First-principles data

Calculations on GeSc6Te5 [No. 12] with DFT (r2SCAN) yield an E_form of -1.29 eV/atom.

Calculations on CuS3SrY [No. 63] with hybrid DFT (HSE06) yield an E_form of -1.90 eV/atom.

Calculations on InIr2O6 [P21/m] with DFT (r2SCAN) yield an E_form of -1.06 eV/atom.

Calculations on Fe4Ti5V [No. 123] with DFT (r2SCAN) yield an E_form of -0.17 eV/atom.

With DFT (r2SCAN), we obtain for AgGa24B7N32 [P1] an E_form of -0.53 eV/atom.

With r²SCAN+U, we obtain for Al2MoO6 [No. 136] an E_form of -2.70 eV/atom.

With r²SCAN+D4, we obtain for Tb3NS3 [Pnma] an E_form of -2.34 eV/atom.

Calculations on AsBiSe3 [No. 160] with r²SCAN+rVV10 yield an E_form of -0.23 eV/atom.

With r²SCAN+rVV10, we obtain for SiTe (silicon monotelluride) [No. 164] an E_form of 0.37 eV/atom.

With r²SCAN+rVV10, we obtain for Mn3O8Pb2 [No. 12] an E_form of -1.86 eV/atom.

With DFT (r2SCAN), we obtain for O4Pd3Sr [No. 223] an E_form of -1.31 eV/atom.

With r²SCAN+rVV10, we obtain for Gd2Hf2O7 [Fd-3m] an E_form of -3.86 eV/atom.

Calculations on CaY5 [No. 8] with DFT-LDA yield an E_form of 0.04 eV/atom.

Calculations on AgScTe2 [P-3m1] with r²SCAN+rVV10 yield an E_form of -0.92 eV/atom.

With r²SCAN+rVV10, we obtain for CaCdO8W2 [No. 82] an E_form of -2.50 eV/atom.

With DFT (r2SCAN), we obtain for CaNNiSi [No. 129] an E_form of -1.01 eV/atom.

With r²SCAN+rVV10, we obtain for BaCuSF (barium copper sulfur fluoride) [No. 129] an E_form of -2.31 eV/atom.

With DFT (r2SCAN), we obtain for La2O5Sn [No. 62] an E_form of -3.03 eV/atom.

With DFT (r2SCAN), we obtain for Ba2TiO4 (barium orthotitanate) [No. 139] an E_form of -3.27 eV/atom. Experimentally, Ba2TiO4 (P21/c) has a formation enthalpy of -2243 kJ/mol (298 K).

Calculations on Ho5Pt2Te2 [No. 63] with DFT (r2SCAN) yield an E_form of -1.32 eV/atom.

Calculations on Cd4TeSe3 [I-42m] with r²SCAN+rVV10 yield an E_form of -0.67 eV/atom.

Calculations on AlNY3 [No. 221] with DFT (r2SCAN) yield an E_form of -1.06 eV/atom.

Calculations on As4S3Y8 [No. 12] with r²SCAN+rVV10 yield an E_form of -1.91 eV/atom.

With r²SCAN+U+rVV10, we obtain for O'3-NaNiO2 [C2/m] an E_form of -1.35 eV/atom.

Calculations on As2Pt2Sr [No. 14] with DFT (r2SCAN) yield an E_form of -0.86 eV/atom.

Calculations on Co3Sn7 [No. 229] with DFT (r2SCAN) yield an E_form of 0.13 eV/atom.

With r²SCAN+rVV10, we obtain for Al2CS [P-4m2] an E_form of -0.68 eV/atom.

Calculations on O12RaSr3Zr4 [No. 107] with r²SCAN+rVV10 yield an E_form of -3.60 eV/atom.

Calculations on AuSb2U [No. 129] with r²SCAN+rVV10 yield an E_form of -0.47 eV/atom.

Calculations on Pb2Se3Tl2 [No. 12] with r²SCAN+rVV10 yield an E_form of -0.53 eV/atom.

With DFT (r2SCAN), we obtain for KNdO3Pd [No. 12] an E_form of -2.15 eV/atom.

Calculations on AlCa2Ge2 [No. 71] with DFT (r2SCAN) yield an E_form of -0.55 eV/atom.